Computed values

Within r2SCAN+rVV10, H2 adsorbed on W(110), with half a layer of O in threefold hollows (2×1) (coverage 0.88 per nm², intact) (remark: at best metastable, as a reacted form is lower in r2SCAN+rVV10) is found to have a smallest interatomic distance between non-bonded adsorbate H and surface W atoms of 3.44 Å and a largest H-H bond length change, adsorbed minus free molecule of 0.003 Å.